First-principles data

A (100)-oriented surface of monoclinic MgGaAs (C2, monoclinic) (11.1 Å film) was studied in LDA, where its ionization potential equals 4.40 eV.

A neutral Se-on-Au antisite in Cs5AuO2Se (P4/mmm) (36-atom cell, from the pure elements) was studied in PBEsol, where its defect formation energy equals 0.06 eV.

tetragonal Y6Pd4MgGa (I4/mmm, tetragonal) was studied in LAK (remark: doubtful: it includes the strain energy of another functional's geometry), where its energy of mixing from Y3Pd2Mg and Y3Pd2Ga in the P4/mmm structure equals 2.052 meV/atom.

Within r²SCAN, C substituting for P (4-fold site) in RbZn4P3 (R-3m) (1 in 12) (remark: doubtful) is found to have a net spin moment of the cell of 0.485 μB and a largest spin moment on one atom of 0.047 μB.

Within r²SCAN, a (001) film of MoCoGe (about 14 Å thick (on the ordered crystal's own axes), with Ta for the outermost Mo) (remark: doubtful: the cells may be in different spin or electronic states, so their differences needn't come from the stated change) is found to have a density of states within about 0.2 eV of the Fermi level of 0.639 states/eV per atom.

Within r²SCAN, Sc2HfIn (P4/mmm) is found to have a volume of 22.8 Å³ per atom.

A (11-20)-oriented surface of trigonal CdHgZnTe3 (P3m1, trigonal) (6.7 Å film) was studied in HSE06@PBE, where its theoretical smallest direct gap equals 1.940 eV.

Within r²SCAN, Al substituting for Ga in Mg5Ga2 (C2/c) (1 in 8) is found to have a substitution energy of 0.58 eV.

tetragonal Mg4Ag3Ga (P4/mmm, tetragonal) was studied in r2SCAN+rVV10, where its density of states within about 0.4 eV of the Fermi level equals 0.281 states/eV per atom.

cubic Yb4Os7Ge6 (Im-3m, cubic) was studied in r²SCAN, where its lattice constant a equals 8.269 Å. In the lab, Yb4Os7Ge6 (Im-3m) shows a = 8.288 Å (U4Re7Si6 type).

Within HSE12s, a (10-10)-oriented surface of trigonal CoPt2Ni3 (P-3m1, trigonal) (6.8 Å film) (remark: doubtful: it includes the strain energy of another functional's geometry) is found to have a surface energy of 1.64 J/m².

Within r2SCAN+SOC, a neutral vacancy on the Ir sublattice in tetragonal HfIr4Al3 (P4/mmm, tetragonal) (32-atom cell) is found to have a density of states within about 0.4 eV of the Fermi level of 0.284 states/eV per atom.

orthorhombic Y3IrO7 (Cmcm, orthorhombic) was studied in SevenNet-0 (machine-learned potential), where its shear modulus (Hill average) equals 65.60 GPa, its Young's modulus (Hill average) equals 170.4 GPa, its highest zone-centre vibration of the computed cell equals 676.5 cm⁻¹, its Poisson's ratio (Hill average) equals 0.299, its longitudinal speed of sound in a polycrystal equals 5.904 km/s and its transverse speed of sound in a polycrystal equals 3.162 km/s.

Within PBEsol, a (11-20)-oriented surface of rhombohedral AuIn2Sn2Sb (R-3m, rhombohedral) (10.7 Å film) is found to have a surface energy of 0.38 J/m².

A neutral vacancy on the Cu sublattice (site 1 of 3) in tetragonal Ba2Cu4GeSb3 (P-4m2, tetragonal) (30-atom cell) was studied in r²SCAN, where its density of states within about 0.4 eV of the Fermi level equals 0.382 states/eV per atom.

Within HISS, a (010)-oriented surface of orthorhombic Ag2SiSeTe2 (Cmc2_1, orthorhombic) (11.1 Å film) is found to have an ionization potential of 5.83 eV.

The (10-10) surface of Ni5Al (P-62m) (3.7 Å film) was studied in PBEsol+DMFT, where its largest lasting moment of a d shell in the paramagnet equals 0.444 μB, its largest instantaneous moment of a d shell equals 1.011 μB and its mass enhancement of the quasiparticles equals 2.872.

A (110)-oriented surface of beta-platinum dioxide (6.4 Å film) was studied in HSE06, where its electron affinity equals 6.83 eV.

Within DSH, monoclinic Cd3SeTe2 (Cc, monoclinic) is found to have a theoretical widest gap near the Fermi level of 1.744 eV and a theoretical gap between filled and empty levels of 1.744 eV.

Within r²SCAN, a (100)-oriented surface of tetragonal Pt2ZnGa2 (P4/mbm, tetragonal) (10.4 Å film) is found to have a work function of 4.89 eV.

A neutral vacancy on the Ba sublattice in tetragonal BaPd2PSb (I4/mmm, tetragonal) (30-atom cell, from the pure elements) was studied in r2SCAN+SOC (remark: doubtful: it includes the strain energy of another functional's geometry), where its defect formation energy equals 4.46 eV.

A (110)-oriented surface of tetragonal Zr5MoRh4 (P4/mmm, tetragonal) (9.3 Å film) was studied in HSE06, where its theoretical band gap equals 0.00 eV.

orthorhombic Cs2PdTe2 (Pbam, orthorhombic) was studied in HSE06, where its theoretical widest gap near the Fermi level equals 1.677 eV and its theoretical gap between filled and empty levels equals 1.677 eV.

Within r²SCAN, a neutral vacancy on the Ni sublattice (site 1 of 2) in tetragonal WCoNi2 (I-4m2, tetragonal) (32-atom cell) is found to have a density of states within about 0.4 eV of the Fermi level of 0.725 states/eV per atom.